DFT results

[DFT-HSE06] 4H-SiC (P63mc), germanium incorporated on the silicon sublattice paired with oxygen incorporated on the carbon sublattice (Ge_Si–O_C), in its lowest form at each charge (remark: not checked against measurements): trace of the relaxation volume tensor for q = +2, E_F at the VBM = 1.6 Å³, relaxation volume (charge state +2, electron reservoir at the CBM) = 2.3 Å³, slope of defect formation energy vs. (001) biaxial tensile strain, charge state +2, Fermi level at VBM = -98 meV/%, formation energy change per unit tensile strain under [100] uniaxial stress, q = +2, E_F at the valence band maximum = -39 meV/%
[DD-r2SCAN] θ-Al2O3 (C2/m), hafnium incorporated on the aluminum sublattice paired with a hydrogen interstitial defect (Hf_Al–H_i), in its lowest form at each charge (remark: the pair may not be bound; not checked against measurements): trace of the relaxation volume tensor for q = +2, E_F at the VBM = 14.5 Å³, relaxation volume (charge state +2, electron reservoir at the CBM) = 29.0 Å³, slope of defect formation energy vs. (001) biaxial tensile strain, charge state +2, Fermi level at VBM = -313 meV/%, formation energy change per unit tensile strain under [100] uniaxial stress, q = +2, E_F at the valence band maximum = -82 meV/%